Computed values

Q: What does optB86b-vdW give for HfNiSi2 in Pmn21?
A: The mean density of states in a window of roughly ±0.2 eV centred on EF is 0.279 states/eV per atom.

Task: estimate the r2SCAN meta-GGA result for Al2LaLi3 in P6/mmm (uniaxially strained by +1% along [11-20]) (remark: doubtful: the cells may differ in a second way, such as a distortion that only some of them made, so their differences needn't come from the stated change).
Answer: mean density of states in a window of roughly ±0.2 eV centred on EF 0.632 states/eV per atom

Task: estimate the DFT-LDA result for Hf2SSe5V in P3m1.
Answer: mean density of states in a window of roughly ±0.2 eV centred on EF 0.374 states/eV per atom, spin polarization ratio near the Fermi energy 76.13 % and maximum local spin moment 1.167 μ_B

Q: What does r2SCAN meta-GGA give for Hf5Pd in Cmmm (uniaxially strained by +0.5% along [100])?
A: The mean density of states in a window of roughly ±0.2 eV centred on EF is 1.113 states/eV per atom, the strain-induced change in total energy is 0.264 meV/atom and the stress along the uniaxial loading direction (positive for tension) is 0.683 GPa.

Q: What does LAK give for A15 Mo3Pt (pressure: 10 GPa)?
A: The mean density of states in a window of roughly ±0.2 eV centred on EF is 1.056 states/eV per atom.

Task: estimate the AM05 result for ScTaCoSi2 in C2/m (at 4 GPa).
Answer: mean density of states in a window of roughly ±0.2 eV centred on EF 0.657 states/eV per atom

Q: What does r2SCAN meta-GGA give for NpPd2Si2 in I4/mmm (remark: not the ground state)?
A: The mean density of states in a window of roughly ±0.2 eV centred on EF is 0.722 states/eV per atom, the spin polarization ratio near the Fermi energy is 15.29 % and the maximum local spin moment is 3.676 μ_B.

Task: estimate the r²SCAN+SOC result for Nb2TaAu2 in I4/mmm.
Answer: mean density of states in a window of roughly ±0.2 eV centred on EF 0.660 states/eV per atom

Q: What does WC give for NiPt2PdSi4 in Pm (remark: doubtful: the average over energy may be far from the value at the Fermi level itself, and can even change the other way)?
A: The mean density of states in a window of roughly ±0.2 eV centred on EF is 0.272 states/eV per atom.

Task: estimate the DFT (PBEsol) result for AlGaHf6N2 in Amm2.
Answer: mean density of states in a window of roughly ±0.2 eV centred on EF 0.469 states/eV per atom

Task: estimate the r2SCAN meta-GGA result for AlMo5W4 in P4/mmm (remark: doubtful).
Answer: mean density of states in a window of roughly ±0.2 eV centred on EF 0.669 states/eV per atom

Task: estimate the MS-PBEl result for Au4Mg3Nb in P4/mmm (ε_biax = +1% in the (001) plane) (remark: doubtful: the k-mesh, or the interpolation on it, may be too coarse).
Answer: mean density of states in a window of roughly ±0.2 eV centred on EF 0.398 states/eV per atom

Q: What does r2SCAN meta-GGA give for Br5Cs2IMo in I4mm (in the unit cell of Rb2MoBr5I)?
A: The mean density of states in a window of roughly ±0.2 eV centred on EF is 0.326 states/eV per atom, the spin polarization ratio near the Fermi energy is 99.99 % and the maximum local spin moment is 1.735 μ_B.

Q: What does mBEEF give for As2Au4Sr in R-3m?
A: The mean density of states in a window of roughly ±0.2 eV centred on EF is 0.263 states/eV per atom.

Task: estimate the DFT (PBEsol) result for Ag2GaPtSc4 in R-3m.
Answer: mean density of states in a window of roughly ±0.2 eV centred on EF 0.797 states/eV per atom, Voigt–Reuss–Hill shear modulus 37.90 GPa, Young's modulus (Voigt–Reuss–Hill average) 101.4 GPa, C11 163.1 GPa, C12 81.88 GPa and C13 64.84 GPa

Q: What does HSE06 hybrid DFT give for FeMnPt2 in Pmmm (remark: not the ground state; doubtful: it relaxed to a cell whose proportions differ from the given one's by over 8%)?
A: The mean density of states in a window of roughly ±0.2 eV centred on EF is 0.317 states/eV per atom, the spin polarization ratio near the Fermi energy is -43.33 % and the maximum local spin moment is 4.331 μ_B.